Calculated properties

the (001) rutile germania surface [P42/mnm] (7.2 Å thick layer) was studied in PBE0@PBE, where its electron affinity χ equals 5.76 eV.